Calculations on monoclinic Al₄B₂N₄AsP (Cm) with PET-OMat-S (machine-learned potential) yield a modulus of rigidity (Hill average) of 93.22 GPa, an isotropic Young's modulus in the Voigt–Reuss–Hill (VRH) scheme of 235.1 GPa, a ν (Hill average) of 0.261, an empirically estimated Vickers hardness of 14.08 GPa, an aggregate compressional wave velocity VP of 9.098 km/s and a transverse sound velocity vt of the polycrystalline aggregate of 5.175 km/s.
Calculations on cotunnite-type PbBr₂ (at 4 GPa) with PET-OMAD-S (machine-learned potential) yield a modulus of rigidity (Hill average) of 12.63 GPa, an isotropic Young's modulus in the Voigt–Reuss–Hill (VRH) scheme of 34.83 GPa, a ν (Hill average) of 0.379, an aggregate compressional wave velocity VP of 2.910 km/s, a transverse sound velocity vt of the polycrystalline aggregate of 1.284 km/s and a Debye temperature derived from elastic moduli of 144.7 K.
Calculations on tetragonal VMn₂ intermetallic (I4/mmm) with PET-OMat-S (machine-learned potential) yield a modulus of rigidity (Hill average) of 99.47 GPa, an isotropic Young's modulus in the Voigt–Reuss–Hill (VRH) scheme of 254.4 GPa, a C11 of 336.2 GPa, a C12 of 123.2 GPa, a C13 of 114.7 GPa and a C33 of 346.3 GPa.
Calculations on monoclinic In₂PAs (P2₁/m) with GAM yield a modulus of rigidity (Hill average) of 26.26 GPa, an isotropic Young's modulus in the Voigt–Reuss–Hill (VRH) scheme of 64.23 GPa, a ν (Hill average) of 0.223, an empirically estimated Vickers hardness of 3.966 GPa, an aggregate compressional wave velocity VP of 3.936 km/s and a transverse sound velocity vt of the polycrystalline aggregate of 2.351 km/s.
With LDA, we obtain for rhombohedral AlGaNP (R3m) a modulus of rigidity (Hill average) of 54.27 GPa, an isotropic Young's modulus in the Voigt–Reuss–Hill (VRH) scheme of 140.3 GPa, a C11 of 176.7 GPa, a C12 of 74.43 GPa, a C13 of 63.92 GPa and a C33 of 267.0 GPa.
With PBEsol, we obtain for In5As2Sb3 (R3m) a modulus of rigidity (Hill average) of 21.22 GPa, an isotropic Young's modulus in the Voigt–Reuss–Hill (VRH) scheme of 55.27 GPa, a C11 of 78.37 GPa, a C12 of 33.40 GPa, a C13 of 27.86 GPa and a C33 of 84.88 GPa.
With PET-OMat-S (machine-learned potential), we obtain for rhombohedral indium aluminum antimonide In₄AlSb₅ (R3m) a modulus of rigidity (Hill average) of 17.91 GPa, an isotropic Young's modulus in the Voigt–Reuss–Hill (VRH) scheme of 46.89 GPa, a C11 of 68.84 GPa, a C12 of 29.98 GPa, a C13 of 23.66 GPa and a C33 of 76.71 GPa.
With MACE-MPA-0 (machine-learned potential), we obtain for monoclinic MnSnNi₁₀ intermetallic (C2/m) a modulus of rigidity (Hill average) of 77.37 GPa, an isotropic Young's modulus in the Voigt–Reuss–Hill (VRH) scheme of 202.4 GPa, a ν (Hill average) of 0.308, an aggregate compressional wave velocity VP of 5.593 km/s, a transverse sound velocity vt of the polycrystalline aggregate of 2.944 km/s and a Debye temperature derived from elastic moduli of 430.6 K.